We ran r²SCAN on O_i in a-InGaZnO<sub>4</sub> (quench rate 3 K/ps) (charge -2, as an oxide ion, with O bonded to In at 2.11 Å, Zn at 2.12 Å, Ga at 2.12 Å, In at 2.16 Å) (remark: a learned potential made the glass) and found that its highest harmonic vibrational frequency of the defect atoms (host fixed) is 485 1/cm and its Bader charge of that O is -1.30 e.